Computed values

Calculations on α-In$_2$Se$_3$-prototype In$_2$S$_3$ bilayer (top layer fourfold side up, bottom layer fourfold side down) sliding from AbBcA BaCcB to AbBcA CbAaC (compressive normal stress of 1 GPa across the layers, letters run bottom to top, capital letters denote anions) with DFT-LDA (remark: not checked against measurements) yield a single-layer 2D elastic constant C$_{11}$ of 82.9 N/m and a single-layer 2D elastic constant C$_{12}$ of 33.3 N/m.